formula, space group, system, theory, remark, result
Tl, P63/mmc, -, r2SCAN + Boltzmann transport with electron-phonon scattering, the phonons aren't converged, "phonon-limited electrical resistivity along a at 295 K 22.9 μΩ cm; ρc(295 K), phonon-limited 15.6 μΩ cm; phonon-limited resistivity 3/Tr(σ) at 295 K 19.8 μΩ cm; λ_mfp at 295 K, from ρλ/ρe-ph 5.72 nm"
SrGa2, No. 191, -, RPBE + Boltzmann transport with electron-phonon scattering, the same calculation in r2SCAN missed its lab check, "phonon-limited electrical resistivity along a at 295 K 28.3 μΩ cm; ρc(295 K), phonon-limited 59.6 μΩ cm; phonon-limited resistivity 3/Tr(σ) at 295 K 34.4 μΩ cm; λ_mfp at 295 K, from ρλ/ρe-ph 6.21 nm"
Nb2B3, No. 63, -, PBEsol + Boltzmann transport, the same calculation in r2SCAN missed its lab check, "phonon-limited electrical resistivity along a at 295 K 10.9 μΩ cm; electron-phonon resistivity at 295 K along [010] 14.5 μΩ cm; ρc(295 K), phonon-limited 7.89 μΩ cm; directionally averaged electron-phonon resistivity at 295 K 10.4 μΩ cm"
YCo2Si2, No. 139, -, PBEsol + Boltzmann transport, the same calculation in r2SCAN missed its lab check, "phonon-limited electrical resistivity along a at 295 K 17.3 μΩ cm; ρc(295 K), phonon-limited 9.67 μΩ cm; directionally averaged electron-phonon resistivity at 295 K 13.7 μΩ cm"
YCoC2, No. 38, axes a < b < c, r2SCAN + Boltzmann transport with electron-phonon scattering, this method missed its lab check, "phonon-limited electrical resistivity along a at 295 K 47.5 μΩ cm; electron-phonon resistivity at 295 K along [010] 73.7 μΩ cm; ρc(295 K), phonon-limited 56.9 μΩ cm; phonon-limited resistivity 3/Tr(σ) at 295 K 57.5 μΩ cm; λ_mfp at 295 K, from ρλ/ρe-ph 4.92 nm"
Re3N, No. 187, -, RPBE + Boltzmann transport with electron-phonon scattering, the same calculation in r2SCAN missed its lab check, "phonon-limited electrical resistivity along a at 295 K 18.2 μΩ cm; ρc(295 K), phonon-limited 11.4 μΩ cm; phonon-limited resistivity 3/Tr(σ) at 295 K 15.2 μΩ cm; λ_mfp at 295 K, from ρλ/ρe-ph 5.71 nm"
ZrBr, No. 166, -, PBEsol + Boltzmann transport with electron-phonon scattering, "the same calculation in r2SCAN missed its lab check; without dispersion, so weakly bound layers or chains may lie too far apart; its Fermi surface is small, so slight doping could change this greatly; it has a gap, or nearly one, in some functional, so may be no metal", "phonon-limited electrical resistivity along a at 295 K 200 μΩ cm; ρc(295 K), phonon-limited 108000 μΩ cm; phonon-limited resistivity 3/Tr(σ) at 295 K 299 μΩ cm; λ_mfp at 295 K, from ρλ/ρe-ph 3.05 nm"
PdIn, Pm-3m, -, r2SCAN + Boltzmann transport with electron-phonon scattering, this method missed its lab check, "ρph(295 K) 10.2 μΩ cm; λ_mfp at 295 K, from ρλ/ρe-ph 8.86 nm"
ScNi2Ga, Fm-3m, -, RPBE + Boltzmann transport, the same calculation in r2SCAN missed its lab check; the phonons aren't converged, ρph(295 K) 21.2 μΩ cm; ρph(373 K) 26.9 μΩ cm; ρph(673 K) 48.6 μΩ cm
NiCuSb2, No. 164, -, r2SCAN + Boltzmann transport with electron-phonon scattering, this method missed its lab check, "phonon-limited electrical resistivity along a at 295 K 7.91 μΩ cm; ρc(295 K), phonon-limited 13.6 μΩ cm; phonon-limited resistivity 3/Tr(σ) at 295 K 9.20 μΩ cm; λ_mfp at 295 K, from ρλ/ρe-ph 12.5 nm"
CdI2-type HfTe2, -, -, r2SCAN + Boltzmann transport with electron-phonon scattering, "this method missed its lab check; without dispersion, so weakly bound layers or chains may lie too far apart; its Fermi surface is small, so slight doping could change this greatly; it has a gap, or nearly one, in some functional, so may be no metal; the lattice has imaginary phonons at 295 K in one or more functionals; may not be converged; the phonons aren't converged", "phonon-limited electrical resistivity along a at 295 K 224 μΩ cm; ρc(295 K), phonon-limited 2250 μΩ cm; phonon-limited resistivity 3/Tr(σ) at 295 K 320 μΩ cm; λ_mfp at 295 K, from ρλ/ρe-ph 8.54 nm"
delta-Ni2Al3, -, -, PBEsol + Boltzmann transport, the same calculation in r2SCAN missed its lab check, "phonon-limited electrical resistivity along a at 295 K 4.60 μΩ cm; ρc(295 K), phonon-limited 6.47 μΩ cm; directionally averaged electron-phonon resistivity at 295 K 5.09 μΩ cm"
fluorite-type PtGa2, Fm-3m, -, r2SCAN + Boltzmann transport, this method missed its lab check, ρph(295 K) 10.7 μΩ cm; ρph(373 K) 13.7 μΩ cm; ρph(673 K) 24.8 μΩ cm
Pt5AgSi, No. 123, -, RPBE + Boltzmann transport, the same calculation in r2SCAN missed its lab check, "phonon-limited electrical resistivity along a at 295 K 14.0 μΩ cm; ρc(295 K), phonon-limited 17.6 μΩ cm; directionally averaged electron-phonon resistivity at 295 K 15.1 μΩ cm"
Zr2Cu, No. 139, -, RPBE + Boltzmann transport with electron-phonon scattering, the same calculation in r2SCAN missed its lab check; the lattice has imaginary phonons at 295 K in one or more functionals, "phonon-limited electrical resistivity along a at 295 K 26.1 μΩ cm; ρc(295 K), phonon-limited 33.3 μΩ cm; phonon-limited resistivity 3/Tr(σ) at 295 K 28.2 μΩ cm; λ_mfp at 295 K, from ρλ/ρe-ph 5.64 nm"
Fe2P-type Pd2Si, -, -, r2SCAN + Boltzmann transport with electron-phonon scattering, this method missed its lab check; the phonons aren't converged, "phonon-limited electrical resistivity along a at 295 K 24.6 μΩ cm; ρc(295 K), phonon-limited 18.2 μΩ cm; phonon-limited resistivity 3/Tr(σ) at 295 K 22.0 μΩ cm; λ_mfp at 295 K, from ρλ/ρe-ph 8.55 nm"